crystal; symmetry; system; functional; remark; result
Co4VZrSi4; C2/m; on the lattice of Co4HfZrSi4; PBE; -; "N(E) within ~0.2 eV of EF 0.675 states/eV per atom; spin polarisation near the Fermi level 20.17 %; maximum spin magnetic moment on a single atom 1.517 Bohr magnetons"
rhombohedral Zr2Nb3C2N3; #160; -; r2SCAN+rVV10; -; N(E) within ~0.2 eV of EF 0.327 states/eV per atom
rhombohedral Ti4CN3; #166; -1.5% (0001) biaxial strain; r²SCAN; -; N(E) within ~0.2 eV of EF 0.355 states/eV per atom
cubic ZnTiAg2; #225; in the unit cell of ZnTiPt2; LDA; -; "N(E) within ~0.2 eV of EF 0.433 states/eV per atom; Fermi-surface average of vF 4.482 10⁵ m/s"
trigonal Fe3Co2Ni; #164; -; PBE; -; "N(E) within ~0.2 eV of EF 1.237 states/eV per atom; spin polarisation near the Fermi level -75.22 %; maximum spin magnetic moment on a single atom 2.789 Bohr magnetons"
cubic Au3La; #225; in the unit cell of Mg3La; WC; doubtful; N(E) within ~0.2 eV of EF 0.333 states/eV per atom
tetragonal InBeP; #129; -; PBEsol; -; N(E) within ~0.2 eV of EF 0.211 states/eV per atom
hexagonal Tl2VCS; #187; -; PBE; -; "N(E) within ~0.2 eV of EF 0.552 states/eV per atom; spin polarisation near the Fermi level 68.74 %; maximum spin magnetic moment on a single atom 0.959 Bohr magnetons"
orthorhombic TiPtSiGe; #31; ε = +3% along [100], all other strain components zero; PBEsol; doubtful: the average over energy may be far from the value at the Fermi level itself, and can even change the other way; N(E) within ~0.2 eV of EF 0.410 states/eV per atom
Fe4RhCo3; P4/mmm; -2.4% biaxial strain in the (001) plane; PBEsol; -; "N(E) within ~0.2 eV of EF 0.834 states/eV per atom; spin polarisation near the Fermi level -59.96 %; maximum spin magnetic moment on a single atom 2.788 Bohr magnetons; energy relative to the unstrained structure 8.678 meV atom⁻¹; mean biaxial stress (tension positive) -4.551 GPa"
NaCd4As3; R-3m; -; LDA; -; N(E) within ~0.2 eV of EF 0.043 states/eV per atom
tetragonal Nb2Se5; #139; pressurized to 4 GPa; PBE; -; N(E) within ~0.2 eV of EF 0.478 states/eV per atom
trigonal Cu3ZnS4; #156; -; PW91; -; N(E) within ~0.2 eV of EF 0.665 states/eV per atom
rhombohedral ordered Zr0.4Ti0.6N; #166; uniaxial strain ε = +1% along [1-100]; PBE; -; "N(E) within ~0.2 eV of EF 0.420 states/eV per atom; energy relative to the unstrained structure 1.129 meV atom⁻¹; uniaxial stress (+ tensile, − compressive) 3.540 GPa"
rhombohedral AlCu; #166; uniaxial strain ε = +0.5% along [0001]; PBE; -; "N(E) within ~0.2 eV of EF 0.329 states/eV per atom; Fermi-surface average of vF 9.409 10⁵ m/s; energy relative to the unstrained structure 0.192 meV atom⁻¹; uniaxial stress (+ tensile, − compressive) 1.069 GPa"
rhombohedral ordered Si2.5Ge0.5C2; #160; -; r2SCAN+rVV10; -; N(E) within ~0.2 eV of EF 0.167 states/eV per atom